Calculated properties

formula  system  theory  remark  result
bare Cu(111)  reaction Hf(NMe2)4 → C8H23HfN4* + H* (by C-H scission; Hf(NMe2)4 = tetrakis(dimethylamido)hafnium) at a full inhibitor layer of acetic acid (bound by AcOH → C2H3O2* + ½ H2; 6.7 per nm²), less one molecule per cell,, 1.48 nm² cell, gas at 10 Pa  transition-state theory on optB88-vdW//r2SCAN+rVV10  not checked against measurements; a product has no bond to the surface, and might desorb; with estimated vibrations  log10 of the reverse rate constant in s⁻¹ at 250 °C 11.0
W(110) (clean surface)  reaction SiH2(NEt2)2 → SiH(NEt2)2* + H* (SiH2(NEt2)2 = bis(diethylamino)silane), in-plane cell area 1.13 nm², pressure of the gas 10 Pa  transition-state theory on r2SCAN+rVV10  this method missed its lab check on sticking probabilities  log10 of the reverse rate constant in s⁻¹ at 250 °C 9.8; log10 of the reaction probability at 250 °C 0.0
Mo(110) (clean surface)  reaction Mo(NtBu)2(NMe2)2 → Mo(NtBu)2(NMe2)* + NMe2* (Mo(NtBu)2(NMe2)2 = bis(tert-butylimido)bis(dimethylamido)molybdenum) at a full inhibitor layer of acetylacetone (enol) (bound by Hacac → C5H7O2* + ½ H2; 3.3 per nm²), less one molecule per cell,, in-plane cell area 1.54 nm², pressure of the gas 10 Pa  transition-state theory on rev-vdW-DF2//r2SCAN+rVV10  not checked against measurements; a product has no bond to the surface, and might desorb; with estimated vibrations  log10 of the reverse rate constant in s⁻¹ at 250 °C -0.1
hydroxylated monoclinic ZrO2(-111), with 4.5 bridging OH per nm²  reaction O-H* + Zr(NMe2)4 → O-Zr(NMe2)3* + HNMe2 (Zr(NMe2)4 = tetrakis(dimethylamido)zirconium), 1.33 nm² cell, gas at 10 Pa  transition-state theory on ωB97M-V//r2SCAN+rVV10  r2SCAN+rVV10 missed its lab check on sticking probabilities; a lower path may exist  log10 of the reverse rate constant in s⁻¹ at 250 °C 5.4; log10 of the reaction probability at 250 °C 0.0